(101) surface of α-cristobalite SiO$_2$ with a single-silanol density of 4.9 nm⁻², etch step (*O)3Si(OCH3) + H2O(g) → (*O)3Si(OH) + CH3OH(g) (H2O replacing OCH3), cell area 1.63 nm²; r2SCAN+rVV10 (remark: charges from the smooth valence density); net atomic charge of the reacting Si in the TS from Bader analysis: 3.25 e; net atomic charge of the reacting H in the TS from Bader analysis: 0.66 e
a-Si$_3$N$_4$ with an areal density of 4.3 per nm² for NH$_2$ and 4.3 per nm² for NH, reaction BuNH2 → C4H11N* (in which the surface's N-Si bond parts; BuNH2 = butylamine), surface cell area 1.16 nm²; r2SCAN+rVV10 (remark: one patch of a glass that a learned potential made; the slab has a lower form); partial charge of the reacting Si atom at the transition state from Bader analysis: 3.12 e